First-principles data

Compound; Symmetry; System; Method; Remark; Formation energy from the elements [eV atom⁻¹]; lab value
RbHgInF6; P312; -; HSE06; -; -2.3; -
V2Pd3; I4/mmm; -; r²SCAN+rVV10; doubtful: it includes the strain energy of another functional's geometry; -0.2; -
CaRhSn5; P4/mmm; -; OFR2; -; -0.3; -
Ge5C; P21, monoclinic; -; r²SCAN; doubtful: it relaxed to a cell whose proportions differ from the given one's by over 8%; 0.6; -
potassium nitrite; Imm2, orthorhombic; -; PBEsol; -; -1.0; KNO2 (rhombic): formation enthalpy -88.39 kcal/mol (298 K)
CaHfN2 (calcium hafnium nitride); I41/amd, tetragonal; -; PET-OMat-S (machine-learned potential); -; -1.5; -
Mg2Hg2STe3; R3m; -; MACE-MPA-0 (machine-learned potential); -; -0.5; -
KGeAs; P63mc; -; PET-OMAD-S (machine-learned potential); -; -0.3; -
TiPtSi (titanium platinum silicide); F-43m, cubic; -; r²SCAN+rVV10; doubtful: it includes the strain energy of another functional's geometry; -1.1; -
Sn3Bi2Se6 (tin bismuth selenide); P-31m, trigonal; -; LDA+SOC; doubtful: it includes the strain energy of another functional's geometry; -0.3; -
Ti3S (titanium sulfide); R-3c, rhombohedral; -; rev-vdW-DF2; -; -0.7; -
WAlSe2S2; Cmmm, orthorhombic; -; r²SCAN; -; -0.6; -
Sr-Au-Bi compound SrAuBi; P-6m2, hexagonal; -; HSE06; -; -0.8; -
In2Al2AsSb3; R3m, rhombohedral; -; OFR2; doubtful: it includes the strain energy of another functional's geometry; -0.2; -
TiMoN (titanium molybdenum nitride); Pmn21, orthorhombic; -; HSE06; -; -0.9; -
LaRuCuB2 (lanthanum ruthenium copper boride); I-4m2, tetragonal; -; r²SCAN+rVV10; -; -0.3; -
Ca2GeO4; Pbam; -; r²SCAN; -; -2.7; -
HfOsP; P-62m; -; PBEsol; -; -1.0; -
V-Mo compound VMo; Pm-3m, cubic; superlattice period 1 + 1; LDA; -; -0.1; -
Ta-Ir-Pt-Ni compound TaIrPtNi; I-4m2, tetragonal; -; optB86b-vdW; -; -0.6; -
Sr2Ge; Fm-3m; -; WC; -; -0.5; -
ZnCdHg2SeTe3; Pmm2, orthorhombic; -; N12; -; -0.3; -
Mo2WTiSi4 (molybdenum tungsten titanium silicide); Pmm2, orthorhombic; -; HSE06; -; -0.3; -
VMoSi4 (vanadium molybdenum silicide); C2/m, monoclinic; -; r²SCAN; -; -0.4; -